Simulation summary

Within r²SCAN ΔSCF on HSE06 geometries, a Hf atom (bonded to 6 O at 1.97 to 2.17 Å; 4.0 Å from the defect's centre; 3.3 Å into the amorphous Hf0.5Zr0.5O2 from the interface) at interstitial H (charge -1; 3.0 Å into the amorphous Hf0.5Zr0.5O2 from the interface) in a stack of a-Hf0.5Zr0.5O2/a-SiO2 stack (remark: atoms' shifts narrowly missed their lab check; one small model of the interface; the frozen core made Hf's shifts 21% too large in test molecules) is found to have a Hf 4f core-level shift (CLS) referenced to the same atom in the defect-free cell of -0.11 eV.
Within r²SCAN+rVV10, the W monomer on Cu(111) with a quarter of the first-layer atoms replaced by Al (remark: functionals disagree on its spin; the added element's arrangement is assumed) is found to have a d(ad–Cu), shortest, most stable site of 2.44 angstrom, an adatom z coordinate at its ground-state site, with the clean surface's topmost atom at z = 0 of 1.75 angstrom, a Bader charge at the most stable site of 0.20 e and an abs(ms) of the adatom from Hirshfeld partitioning, lowest-energy adsorption site of 3.32 μ_B.
Within HSE06 on r²SCAN geometries, In on Zn's site at the Zn core of the 30° Shockley partial in ZnSe (zinc(II) selenide) (space group F-43m) (Burgers vector 1/6⟨112⟩, line along ⟨110⟩, glide plane (111), core structure: glide set, unreconstructed, one defect per 16.0 Å of line) (remark: the same calculation in r2SCAN missed its lab check in Si; only the best place tried, as it's hardly bound or is repelled; includes the potential of a charged line, which depends on the cell) is found to have a binding energy to the dislocation (positive = attractive) for a mid-gap Fermi level, charge state -1 at the core and +1 in the bulk of -0.24 eV.
Within rev-vdW-DF2, SiHI2 adsorbed on Si-terminated Mo3Si(110) precovered with 3.0 CO per nm² (1.35 nm² cell) (remark: this method missed its lab check on clean surfaces; an adsorbed state may be short-lived) is found to have an adsorption energy penalty vs. the clean surface (positive = weaker binding) of -0.03 eV.
Within PBEsol ΔSCF on r²SCAN+rVV10 geometries, a C atom (in C8H20N2OTa; bonded to 3 H and C; C-C 1.53 Å; one of 4 alike) of the adsorbed product of the step O-Ta(NtBu)(NEt2)2* + H2O → O-Ta(NtBu)(NEt2)(OH)* + HNEt2 (earlier: Ta(NtBu)(NEt2)3 binds at O-H and loses NEt2 as HNEt2) on a-Ta2O5 with OH coverage of 4.7 nm⁻² (adsorption density 0.79 nm⁻²) (remark: not checked against measurements; one small patch, and a learned potential made the glass; the surface is metastable, as it has a lower form; the product may have lower forms) is found to have a core-level C 1s binding-energy shift (relative to C bonded to 3 H and C in gaseous Ta(NtBu)(NEt2)3, C-C 1.53 Å) of -0.85 eV.
Within r²SCAN+rVV10 on r²SCAN geometries, the recoil ejection of S from the surface of monoclinic HfO2(-111):S (3.1 S per nm² in place of O, initially bare) (primary knock-on atom S in the topmost position, 2 S–Hf bonds to the slab, directed along the normal toward vacuum, 1.31 nm² cell, 0 K) (remark: not checked against measurements) is found to have a ΔE for removal of neutral S to infinity (all atoms frozen) of 7.30 eV.
Within DFT-r2SCAN, Ti diffusion along the Σ11 (113)[1-10] symmetric tilt grain boundary in fcc Al (remark: this method missed its lab check; may depend on the cell's width) is found to have an activation energy difference relative to bulk diffusion, along the easiest direction of -0.59 eV and a Qgb,min − Q_bulk + E_seg of -0.68 eV.
CH3CHOH adsorbed on Mo(110) precovered with 1.7 PhEt per nm² (1.75 nm² cell, PhEt: ethylbenzene) was studied in RPBE//rev-vdW-DF2 (remark: the same calculation in rev-vdW-DF2 missed its lab check on clean surfaces; the search may have missed a lower arrangement of the layer), where its reaction energy to form it from the gases CH4, H2O and H2 equals 2.72 eV.
MoBr4(a) → MoBr3(a) + Br(a) on Si-terminated t-MoSi2(112) predosed to a coverage of 5.6 I atoms/nm² (slab cell with a surface area of 1.24 nm²) was studied in RPBE//rev-vdW-DF2 (remark: the surface itself rearranges; the layer rearranges into a higher form than its reference, and a lower one may exist; the search may have missed a lower arrangement of the layer), where its ETS relative to the gas-phase reactant equals 3.73 eV and its difference in gas-referenced transition-state energy between the covered and clean surfaces (covered − clean) equals 5.14 eV.
Within r²SCAN+rVV10 with PBEsol's Born charges and ε∞, rock-salt-structured CaO with Ca-site Be substitution (2 in 16 f.u.) (single-domain crystal at 0 K modeled by one zero-stress SQS, strain held fixed, space group P-1, pseudocubic lattice constants a ≤ b ≤ c) (remark: this method missed its lab check) is found to have a mean static dielectric constant ε0 of 12.4, a static relative permittivity along the a axis of 12.3, an εb(0) of 12.2 and a zero-frequency relative permittivity for E ∥ c of 12.7.
One impact of a neutral 15 eV Ar atom on p(2×2) buckled-dimer model of the bare Si0.5Ge0.5(100) surface (incidence along the surface normal, lateral distance 0.80 Å to an Ge at the top and 1.81 Å to an Ge 1.5 Å below the top, slab temperature 0 K, at peak projectile force) was studied in RPBE on r²SCAN geometries (remark: not checked against measurements; one trajectory, not a mean), where its potential energy V (zero for the slab at rest with the projectile far away) equals 7.73 eV.
perovskite-phase BaZrO3 with Nb occupying 1 of the Zr sites and N occupying 1 of the O sites in 8 formula units (stress-free P4 cell, most stable ordering found, pseudocubic frame with a ≤ b ≤ c, single-domain state at 0 K, strain held fixed) was studied in DFT-PBEsol (remark: the same calculation in r2SCAN+rVV10 missed its lab check; a very soft mode makes the permittivity uncertain along one axis), where its mean static dielectric constant ε0 equals 63.6, its static relative permittivity along the a axis equals 70.5, its εb(0) equals 70.5 and its zero-frequency relative permittivity for E ∥ c equals 49.7.